With DFT (r2SCAN), we obtain for ordered Rb₀.₅K₀.₅MgH₃ in P4/mmm, #123 a Rb 4p electron count per atom (filled states) of 6.0, a centre of gravity of the occupied Rb 4p states with respect to the top of the valence band of -9.90 eV, a K 3p electron count per atom (filled states) of 6.0, a centre of gravity of the occupied K 3p states with respect to the top of the valence band of -12.73 eV, a H 1s electron count per atom (filled states) of 1.6 and a centre of gravity of the occupied H 1s states with respect to the top of the valence band of -1.76 eV.
Calculations on TaVAl2 in P4/mmm with DFT (r2SCAN) yield a Ta 5d electron count per atom (filled states) of 4.3, an E_F-referenced center of mass of the occupied Ta 5d partial DOS of -2.40 eV, a V 3d electron count per atom (filled states) of 3.9, an E_F-referenced center of mass of the occupied V 3d partial DOS of -1.68 eV, an Al 3p electron count per atom (filled states) of 2.3 and an E_F-referenced center of mass of the occupied Al 3p partial DOS of -3.70 eV.
Calculations on InAu₂Ca₈ in C2/m, #12 with DFT (r2SCAN) yield an Au 5d electron count per atom (filled states) of 9.8, an E_F-referenced center of mass of the occupied Au 5d partial DOS of -4.90 eV, an In 5s electron count per atom (filled states) of 1.7, an E_F-referenced center of mass of the occupied In 5s partial DOS of -5.07 eV, an In 5p electron count per atom (filled states) of 3.8 and an E_F-referenced center of mass of the occupied In 5p partial DOS of -1.16 eV.
Calculations on BaNiCuGe2 in I-4m2 with DFT (r2SCAN) yield a Ge 4s electron count per atom (filled states) of 1.7, an E_F-referenced center of mass of the occupied Ge 4s partial DOS of -8.64 eV, a Ge 4p electron count per atom (filled states) of 3.4 and an E_F-referenced center of mass of the occupied Ge 4p partial DOS of -2.77 eV.